Calculated properties

Task: estimate the rVV10 result for a neutral V_Ta center in monoclinic HfSe8SnTa2 (#10) (36-atom cell, from the pure elements).
Answer: E_f 3.8 eV

Task: estimate the r²SCAN result for a thin (100)-oriented layer of As5Sc4Ti (about 8 Å thick ({310} on the underlying cubic axes), with Mg for the outermost Sc).
Answer: theoretical E_gap 0.0 eV

Task: estimate the r²SCAN result for the (100) surface of Ti2PdNi2 (P4/mbm) (6.7 Å film).
Answer: surface energy γ 2.4 J/m²

Task: estimate the LDA result for monoclinic AgCaS3Y (#11) (remark: doubtful: it includes the strain energy of another functional's geometry).
Answer: formation enthalpy -1.7 eV/atom

Task: estimate the r²SCAN result for a Mo_V center (site 2 of 3) in monoclinic pentavanadium octasulfide (#12) (1 in 10) (remark: doubtful: the cells may be in different spin or electronic states, so their differences needn't come from the stated change).
Answer: net μ_spin per cell 13 μ_B

Task: estimate the HSE12 result for the (10-10) surface plane of rhombohedral cesium dibromoiodide (#166) (3.7 Å film) (remark: doubtful: a label or description may not fit the structure that was computed).
Answer: theoretical lowest direct bandgap 4.059 eV

Q: What does HSE06 give for a Ga_Li center in rhombohedral BaLi2Mg2Si2 (#166) (1 in 14)?
A: The substitution energy E_sub is 0.2 eV.

Q: What does r²SCAN give for the (100) surface plane of tetragonal Au2CuIn (#139) (4.2 Å film) (remark: doubtful)?
A: The workfunction is 4.4 eV.

Q: What does r²SCAN give for the (100) surface plane of tetragonal Ag2BBaSe4 (#121) (13.6 Å film)?
A: The theoretical E_gap is 0.0 eV.

Task: estimate the r2SCAN+SOC result for the (11-20) surface of BaPdP (P-6m2) (10.4 Å film) (remark: doubtful: it includes the strain energy of another functional's geometry).
Answer: surface energy γ 0.9 J/m²

Task: estimate the HSE06 result for the (100) surface plane of tetragonal Ti5WZn2 (#139) (4.5 Å film).
Answer: average DOS within approximately ±0.2 eV of the Fermi level 1.045 states/eV per atom

Task: estimate the BEEF-vdW result for the (11-20) surface plane of trigonal Au2CaSrZn2 (#164) (4.5 Å film) (remark: doubtful: it includes the strain energy of another functional's geometry).
Answer: surface energy γ 0.7 J/m²

Task: estimate the PET-OMat-S (machine-learned potential) result for tetragonal Al5Ni4Ti (#123).
Answer: volume per atom 13 A^3/atom

Q: What does GGA-PBEsol give for the (11-20) surface plane of rhombohedral GaSe2Y (#166) (10.1 Å film)?
A: The VBM depth below vacuum is 3.7 eV.

Q: What does r²SCAN give for the (100) surface plane of orthorhombic Au2S4SnSr (#23) (12.9 Å film)?
A: The surface energy γ is 0.4 J/m².

Q: What does HSE06 give for a neutral V_Mg center in rhombohedral MgPd4Ti2Zn (#166) (32-atom cell, from the pure elements) (remark: doubtful: it includes the strain energy of another functional's geometry)?
A: The E_f is 2.2 eV.